Ca1 Hf2 Ir2 (I4/mmm) | HSE06 hybrid DFT | bulk modulus B: 130 GPa
S5 Te1 Zr3 (P3m1), at 3 GPa | DFT-LDA | average volume per atom: 20.8 A^3/atom
InB3P4 (Cm) | DFT-LDA (remark: doubtful: it includes the strain energy of another functional's geometry) | formation energy from the elements: -0.06 eV/atom
α-Ga2O3 (R-3c), -2.4% biaxial strain in the (10-10) plane | HISS | calculated energy band gap: 6.05 eV; vs observed: unstrained Ga2O3 (α, corundum, R-3c): band gap 5.1 eV
Ge2 Nb1 Ta1 Zr2 (P-4m2) | r2SCAN meta-GGA | average volume per atom: 18.7 A^3/atom
Cd1 O6 Si1 Te1 (P312) | DFT (PBEsol) | average volume per atom: 11.4 A^3/atom
Al4SiC4 (P63mc), +3% uniaxial strain along [1-100], other dimensions held | AM05 | total energy per atom referenced to zero strain: 10.76 meV atom⁻¹ | axial stress under uniaxial loading (tensile positive): 10.01 GPa
Ba1 Co1 In3 (Pm-3m) | SevenNet-0 (machine-learned potential) | arithmetic mean of the Voigt and Reuss shear moduli: 16.47 GPa | Hill Young's modulus EH: 45.13 GPa | elastic stiffness c11: 106.7 GPa | elastic stiffness c12: 33.50 GPa | elastic stiffness c44: 9.01 GPa | VRH Poisson's ratio: 0.370